| formula | system | functional | remark | result |
|---|---|---|---|---|
| amorphous SiCN:H with a hydrogen content of 39 at.% (simulation cell Si36N22C28H54) | reaction Si-N + H2S → Si-SH + H-N of one molecule with one Si-N bond, one representative reaction site, r(Si–N) = 1.73 Å, first shell of attacked Si: 2 N + 2 C, of leaving N: 1 H + 2 Si, at 121° and 123° from the N–Si bond | r2SCAN+rVV10 | this method missed its lab check on reaction energies; the glass is a bond-switching model; the attacked bond doesn't fully break | reaction free energy (25 °C, 1 bar of each gas) 1.52 eV; reaction free energy (400 °C, 1 bar of each gas) 2.17 eV; reaction free energy (900 °C, 1 bar of each gas) 2.99 eV |
| carbon-doped oxide (SiCOH) with two CH3 for every three Si (amorphous Si27C18O45H54 model) | reaction Si-CH3 + H2 → Si-H + CH4 of one molecule with one Si-CH3 bond, one bond chosen as representative, 1.84 Å long, coordination 3 O + 1 C at the attacked Si and 3 H + 1 Si at the leaving C, angles to the bond at that C 110°, 110°, 111° | r2SCAN+rVV10 | this method missed its lab check on reaction energies; the glass is a bond-switching model | Gibbs free energy of reaction at 25 °C with the byproduct released to the gas phase and each gas at 1 bar 0.08 eV; Gibbs free energy of reaction at 400 °C with the byproduct released to the gas phase and each gas at 1 bar 0.04 eV; Gibbs free energy of reaction at 900 °C with the byproduct released to the gas phase and each gas at 1 bar 0.04 eV |
| amorphous phase of HfO2 | reaction Hf-O + HF → Hf-F + H-O of one molecule with one Hf-O bond, for cleavage of one 2.08 Å bond selected for a low transition-state energy, where the attacked Hf has 6 O neighbors and the departing O has 3 Hf neighbors, with angles of 106° and 147° to the bond at that O | r2SCAN+rVV10 | this method missed its lab check on reaction energies; a learned potential made the glass; other bonds change too; the search is unsure in glasses with a metal; the molecule falls apart with no barrier; the attacked bond doesn't fully break | reaction free energy (25 °C, 1 bar of each gas) -0.60 eV; reaction free energy (400 °C, 1 bar of each gas) 0.00 eV; reaction free energy (900 °C, 1 bar of each gas) 0.78 eV |
| amorphous phase of Si2N2O | reaction Si-N + HBr → Si-Br + H-N of one molecule with one Si-N bond, one representative bond, length 1.75 Å, reacting Si center with 2 O and 2 N neighbors, departing N with 3 Si at 131° and 132° relative to the bond | r2SCAN+rVV10 | this method missed its lab check on reaction energies; a learned potential made the glass | reaction free energy (25 °C, 1 bar of each gas) 2.44 eV; reaction free energy (400 °C, 1 bar of each gas) 3.06 eV; reaction free energy (900 °C, 1 bar of each gas) 3.85 eV |
| amorphous Zr2Al2O7 | reaction Zr-O + H2O → Zr-OH + H-O of one molecule with one Zr-O bond, at one 2.38 Å bond picked as typical, with the attacked Zr bonded to 7 O, and the leaving O to 1 Al and 3 Zr at angles of 87°, 90° and 129° to the bond | r2SCAN+rVV10 | this method missed its lab check on reaction energies; a learned potential made the glass; other bonds change too; the search is unsure in glasses with a metal; the molecule splits at another bond first; the attacked bond doesn't fully break | reaction free energy (25 °C, 1 bar of each gas) 1.95 eV; reaction free energy (400 °C, 1 bar of each gas) 2.62 eV; reaction free energy (900 °C, 1 bar of each gas) 3.48 eV |
| Si28B6P4O75 model of BPSG with three B and two P for every 14 Si | reaction B-O + HCl → B-Cl + H-O of one molecule with one B-O bond, at one 1.37 Å bond of the attacked BO3 unit, selected for low transition-state energy, the leaving O bridging 1 B and 1 Si at an angle of 118° | r2SCAN+rVV10 | this method missed its lab check on reaction energies; the glass is a bond-switching model; the attacked bond doesn't fully break | reaction free energy (25 °C, 1 bar of each gas) 0.95 eV; reaction free energy (400 °C, 1 bar of each gas) 1.53 eV; reaction free energy (900 °C, 1 bar of each gas) 2.27 eV |
| amorphous SiBCN containing 8 atomic percent hydrogen (modeled as Si28B24N54C8H10) | reaction B-N + NH3 → B-NH2 + H-N of one molecule with one B-N bond, single representative site, bond length 1.58 Å, nearest neighbors 3 N for the attacked B and 3 B and 1 Si for the leaving N, whose other bonds lie at 103°, 106° and 136° to the breaking bond | r2SCAN+rVV10 | this method missed its lab check on reaction energies; the glass is a bond-switching model; other bonds change too; this glass's gap and easiest reactions may be those of defects | reaction free energy (25 °C, 1 bar of each gas) 1.15 eV; reaction free energy (400 °C, 1 bar of each gas) 1.88 eV; reaction free energy (900 °C, 1 bar of each gas) 2.83 eV |
| organosilica glass (SiCOH) with Si:CH3 = 3:1 (model composition Si30C10O55H30) | reaction Si-CH3 + NH3 → Si-NH2 + CH4 of one molecule with one Si-CH3 bond, one bond chosen for a low TS, 1.84 Å long, coordination 3 O + 1 C at the attacked Si and 3 H + 1 Si at the leaving C, angles to the bond at that C 107°, 113°, 114° | r2SCAN+rVV10 | this method missed its lab check on reaction energies; the glass is a bond-switching model | Gibbs free energy of reaction at 25 °C with the byproduct released to the gas phase and each gas at 1 bar -0.74 eV; Gibbs free energy of reaction at 400 °C with the byproduct released to the gas phase and each gas at 1 bar -0.71 eV; Gibbs free energy of reaction at 900 °C with the byproduct released to the gas phase and each gas at 1 bar -0.66 eV |